Calculated properties

[HSE06] tetragonal BaCu2O2 in I41/amd, point defect S_O, 1 of 12 replaced: calculated largest spacing between adjacent energy levels near the Fermi level = 2.675 eV, calculated electronic gap between occupied and empty levels = 2.675 eV
[vdW-DF2] TiVMo2Pd2 in Imma (remark: doubtful: it includes the strain energy of another functional's geometry): ΔH_mix relative to VMoPd (P4/nmm) and TiMoPd (P4/nmm) = -9.925 meV per atom
[HSE06] trigonal ordered Ba0.5Sr0.5 in P-3m1, (10-10) surface, slab thickness = 3.7 Å (remark: doubtful): electronic density of states near the Fermi level (within about 0.2 eV) = 1.637 states/eV per atom
[HSE06] orthorhombic Cu2GeTe3 in Imm2: electronic density of states near the Fermi level (within about 0.4 eV) = 0.092 states/eV per atom